Computed values

compound & system & theory & remark & result \\
\hline
MeOH adsorbed on hydroxylated monoclinic HfO2(-111), with 2.3 terminal OH, 2.3 bridging OH and 2.3 H2O per nm² & coverage 0.76 per nm², intact & HSE06-D3//r2SCAN+rVV10 & not checked against measurements & energy of adsorption, negative when adsorption is favorable -1.12 eV \\
HfCl$_4$ on a-SiO$_2$ with 2.1 OSiMe3 and 2.1 OH per nm² & coverage 0.69 per nm², intact & rev-vdW-DF2//r2SCAN+rVV10 & not checked against measurements; distant slab atoms move, so it may depend on the cell's size; one small patch, and a learned potential made the glass; the surface is metastable, as it has a lower form & energy of adsorption, negative when adsorption is favorable -1.15 eV \\
atomic Cl adsorbed on Si(111), with one CH3 on each top Si atom & coverage 0.87 per nm² & r2SCAN+rVV10 in VASP & not checked against measurements; the gap nearly closes, so it's sensitive to the cell and method & energy of adsorption, negative when adsorption is favorable -1.04 eV; E$_{ads}$ (vs. ½ Cl$_2$) 0.25 eV \\
Ru(acac)3 adsorbed on bare Ru(0001) & coverage 0.63 per nm², intact & rev-vdW-DF2 & the same calculation in r2SCAN+rVV10 missed its lab check; partly dissociated, with a bond stretched by over 18% & energy of adsorption, negative when adsorption is favorable -3.74 eV \\